Simulation summary

As in place of Ge or Si at the interface of Si0.5Ge0.5 on Ge(001) (1.55×10¹⁴ per cm²) was studied in HSE06 hybrid DFT (remark: the alloy is an ordered stand-in), where its segregation energy (from the interior of Ge) equals -0.15 eV, its segregation energy (from the interior of Si0.5Ge0.5) equals 0.06 eV and its partition energy (inside Si0.5Ge0.5 less inside Ge) equals -0.20 eV.
Within r²SCAN with HSE06 band edges, the TiGe2/AlN(000-1) metal-semiconductor junction (remark: this method failed its lab check) is found to have an electron barrier of 2.28 eV and a hole barrier of 3.33 eV.
YGa on β-Ga2O3(100) was studied in r²SCAN with HSE06 band edges (remark: this method failed its lab check), where its electron barrier equals -0.19 eV and its hole barrier equals 4.37 eV.
ScPt on 4H-SiC(000-1) was studied in r2SCAN meta-GGA, where its interface energy equals 1.52 J/m².
Within r²SCAN+rVV10 with HSE06 band edges, the BP(110)/TlBiTe2(10-14) heterojunction is found to have a conduction offset (film less substrate) of 2.15 eV.
Within r2SCAN meta-GGA, largely disordered Re3Y on amorphous Al2O3 with 2 O/nm² between them (remark: a learned potential made the glass; this method failed its lab check) is found to have an effective work function of 3.583 eV.
a ZrTe3(10-1)/YInO3(11-20) stack was studied in r²SCAN+rVV10 (remark: this method failed a lab check: work of separation), where its work of separation equals 0.73 J/m².
a NbB(111)/FeSe2(010) stack was studied in r²SCAN+rVV10, where its shortest distance across equals 1.98 Å and its interface dipole equals -0.53 eV.
Within r²SCAN+rVV10 with HSE06 band edges, the ferroelectric orthorhombic ZrO2(100)/K3OI(100) heterojunction is found to have a valence offset (film less substrate) of -1.21 eV and a conduction offset (film less substrate) of 1.94 eV.
Within r²SCAN+rVV10 with HSE06 band edges, TaB2(0001)/BaSrTi2O6(100) [perovskite (110)] (remark: this method failed a lab check: a barrier's change between two metals on one substrate) is found to have an electron barrier of 0.08 eV and a hole barrier of 3.22 eV.
Al(111)/HfS2 monolayer was studied in r²SCAN+rVV10 with HSE06 band edges (remark: this method failed a lab check: a barrier's change between two contacts, against spectra), where its electron barrier equals 0.29 eV and its hole barrier equals 1.763 eV.
the NiAs2/3C-SiC(110) metal-semiconductor junction was studied in r2SCAN meta-GGA, where its interface energy equals 2.11 J/m².
Within r²SCAN+rVV10, a TiN(100)/CaI2(0001) stack (remark: this method failed a lab check: work of separation) is found to have a work of separation of 0.30 J/m².
Within r²SCAN+rVV10, a LaPb3(111)/Li2S(111) stack is found to have a shortest distance across of 2.94 Å and an interface dipole of 1.04 eV.
Within r²SCAN+rVV10 with HSE06 band edges, P-3m1 HfS2(0001) on Pnma CaSc2O4(100) is found to have a valence offset (film less substrate) of -0.91 eV and a conduction offset (film less substrate) of -4.26 eV.
Within r²SCAN+rVV10 with HSE06 band edges, the MgSiN2(010)/PdF4(100) heterojunction is found to have a valence offset (film less substrate) of 0.75 eV and a conduction offset (film less substrate) of 3.38 eV.
Within HSE06 + SOC, the interface of AlP0.6875As0.3125 with AlP0.0625As0.9375, pseudomorphic on GaAs(001) is found to have an electron barrier from the first layer into the second of 0.298 eV, a hole barrier from the first layer into the second of -0.192 eV, a computed first layer's gap of 1.880 eV and a computed second layer's gap of 1.987 eV.
CuZn(110)/WSi2(001) was studied in r²SCAN+rVV10, where its work of separation equals 2.80 J/m², its work of adhesion (at most twice the metal's surface energy) equals 2.80 J/m², its contact angle equals 43 degrees and its spacing equals 1.90 Å.
Within r²SCAN+rVV10, a FeNi3(110)/AlN(11-20) stack (remark: this method failed a lab check: work of separation) is found to have a work of separation of 2.42 J/m².
Pt3Sn on Si(001) was studied in r²SCAN with HSE06 band edges (remark: this method failed its lab check), where its electron barrier equals 0.66 eV and its hole barrier equals 0.46 eV.
Within HSE06 + SOC, the interface of Si0.53125Ge0.40625Sn0.0625 with Si, pseudomorphic on Si(001) is found to have an electron barrier from the first layer into the second of -0.127 eV, a hole barrier from the first layer into the second of 0.631 eV, a computed first layer's gap of 0.619 eV and a computed second layer's gap of 1.123 eV.
a ZrSe2(0001)/CoF2(100) stack was studied in r²SCAN+rVV10, where its work of separation equals 0.26 J/m², its shortest distance across equals 3.07 Å and its interface dipole equals -0.23 eV.
the SiC(100) [F-43m]/AuI(001) heterojunction was studied in r²SCAN+rVV10 with HSE06 band edges, where its valence offset (film less substrate) equals -1.42 eV and its conduction offset (film less substrate) equals -1.30 eV.
a SnSe(010) [Cmcm]/BaF2(110) stack was studied in r²SCAN+rVV10, where its work of separation equals 0.37 J/m², its shortest distance across equals 3.00 Å and its interface dipole equals 0.90 eV.